Simulation summary

At the harmonic transition-state theory on RPBE//rev-vdW-DF2 level, the reaction Mo(PhEt)2* → Mo(PhEt)* + PhEt* on Mo(110) precovered with 4.6 H per nm² (1.75 nm² cell, PhEt: ethylbenzene) (remark: the path may rise further; any barrier to entering the layer is left out; only an estimate, as no saddle converged; may be too fast, as any rise to the separated fragments isn't counted) shows a log10 γ (reaction probability per gas-phase collision with the surface, no blocking by the layer, 300 °C) of -18.6.
According to harmonic transition-state theory on RPBE//rev-vdW-DF2, the reaction Ru(cymene)(chd)* → Ru(cyclo[C(CH(CH3)2)CHCHC(CH2)CHCH])(chd)* + H* on Ru(0001) precovered with 10.1 H per nm² (1.59 nm² cell, chd: 1,3-cyclohexadiene, cymene: p-cymene) (remark: the search may have missed a lower arrangement of the layer; any barrier to entering the layer is left out; may be too fast, as any rise to the separated fragments isn't counted) has a log10 γ (reaction probability per gas-phase collision with the surface, no blocking by the layer, 300 °C) of -20.7.